crystal  case  method  remark  solute segregation energy, referenced to a substitutional site in bulk Cu (negative values favour segregation) [eV]
Zr at the Σ9 symmetric tilt grain boundary with [1-10] tilt axis and (114) habit plane in fcc Cu  Cu substitutional site, 1.0 Å off the boundary plane, 1 solute/1.08 nm²  r2SCAN  this method missed its lab check  -0.23
Cr at the Cu/TaN coincidence phase boundary, (111) plane of Cu against the N-terminated (0001) plane of WC-type TaN  most open Cu site, solute density 1/0.66 nm⁻², coincidence cell 4:3, twist 30°, ε(TaN) = -0.6%, -0.6%  r2SCAN  not checked against measurements; an idealized interface, with no sites tried inside the TaN; the two sides sheared, so it depends on the coverage  -0.01